- anduoite (RuAs2), hole-type charge carriers: HSE06 + spin-orbit coupling highest power factor over relaxation time (300 K) 27 ×10¹⁰ W/(m K² s), highest power factor over relaxation time (600 K) 89 ×10¹⁰ W/(m K² s), highest power factor over relaxation time (900 K) 140 ×10¹⁰ W/(m K² s)